DFT results

a-InGaZnO4 (cooling rate 270 K/ps), Ga atom (bonded to 4 O; 3.25 Å from the defect) at interstitial H (charge +1; as a hydroxyl; nearest metals Zn at 2.3 Å, Zn at 2.5 Å, Ga at 2.7 Å, Ga at 3.0 Å and In at 3.0 Å) / r2SCAN (remark: such values missed their lab check; a learned potential made the glass) / nuclear quadrupole coupling constant C_Q of ⁷¹Ga: -23.1 MHz / asymmetry parameter of the nuclear quadrupole interaction: 0.70